r2SCAN meta-GGA run on orthorhombic Ba5Ca2Sr3Zn2 (#44) finished: atomic volume = 48.3 Å^3/atom
DFT-LDA run on tetragonal CLi2N2 (#139), -0.5% biaxial strain in the (001) plane finished: effective mass of electrons = 0.69 m_e